DFT (r2SCAN) run on AlGaPSb (#115), at 3 GPa finished: average volume per atom = 23.5 Å³ per atom
DFT (PBEsol) run on Pd2Cd5Cu (Cmmm) finished: average volume per atom = 17.0 Å³ per atom
DFT (r2SCAN) run on SrHgF4 (P4/mmm) finished: average volume per atom = 15.3 Å³ per atom
PET-MAD-S 1.6 (machine-learned potential) run on PtTi₄ (#166) finished: average volume per atom = 16.2 Å³ per atom